First-principles data

| crystal | system | functional | remark | result |
|---|---|---|---|---|
| heavily doped GaAs (F-43m) with 3.12% substitution of As by Si ([Si] = 6.9×10²⁰ cm⁻³) | periodic array of neutral dopants, at the undoped r2SCAN lattice, no spin-orbit coupling | HSE06 on r2SCAN geometries | not checked against measurements | height of the L valley above the bottom of the conduction band in the pure host 0.411 eV; L-valley energy relative to the conduction band edge (doped minus undoped) -0.031 eV |
| the reaction Ni(PF3)3* → Ni(PF3)2* + PF3* on Si-terminated NiSi2(111) | - | harmonic transition-state theory on rev-vdW-DF2 | this method missed its lab check on barriers; the saddle has no imaginary mode on a rigid slab | log10 of the rate constant of the forward reaction in s⁻¹ at 200 °C 11.3; log10 of the rate constant of the forward reaction in s⁻¹ at 300 °C 11.5; log10 of the rate constant of the forward reaction in s⁻¹ at 400 °C 11.7; log10 of the reverse rate constant in s⁻¹ at 300 °C, per site at unit coverages 10.4 |
| one added water molecule (whole or as two hydroxyls) in amorphous In-Ga-Zn oxide (In:Ga:Zn = 2:3:1) | Fermi level at the conduction band minimum, against water vapour | HSE06 | a learned potential made the glass; not checked against measurements, and a related check on crystals missed; without dispersion | standard deviation over sites beside voids of the formation energy (charge 0, as two hydroxyls) 0.43 eV; standard deviation over sites beside voids of the formation energy (charge 0, as a whole molecule) 0.19 eV |
| NbCl5(a) → NbCl4(a) + Cl(a) on the Si-terminated (10-12) face of NbSi2 | - | rev-vdW-DF2 | this method puts whole depositions too far uphill | reaction energy E_rxn, non-interacting separate adsorbates -0.66 eV |
| wurtzite Al0.75Sc0.25N containing 8.33 at.% yttrium relative to total cations | stress-free, one quasi-random Al32Sc12Y4N48 cell | r2SCAN+rVV10 | the same calculation in HSE06 missed its lab check | calculated band gap (counting any defect levels) 3.63 eV |
| the gas-phase dissociative electron attachment e⁻ + GaF2Cl → GaFCl + F⁻ | - | B2GP-PLYP-D3(BJ)//ωB97X-D3(BJ) | not checked against measurements | thermochemical onset at 0 K 1.81 eV |
| a free-standing (011) film of 8 cation layers cut from polar orthorhombic (Pca21) ZrO2 | polar axis c, with 1 × (NH2⁻ added on the positive face and H⁺ added on the negative face) per 38 Å² cell | r2SCAN+rVV10 | not checked against measurements; sensitive to the arrangement of H; the k-mesh can miss a band edge | IE (positive polar face) 5.83 eV; ionization energy (IE) at the face with negative polarization charge 4.98 eV; electron affinity (positive polarization face) 2.81 eV; electron affinity of the negative polar surface 1.96 eV; calculated band gap (counting any surface states) 3.02 eV |
| amorphous oxide of In and Ga in the atomic ratio 1:2 | Ga atom (bonded to 5 O at 1.89 to 1.99 Å), defect-free, quenched sample 1 | r²SCAN | such values missed their lab check; a learned potential made the glass | gallium-71 quadrupolar coupling C_Q 19.9 MHz; EFG asymmetry parameter η 0.38 |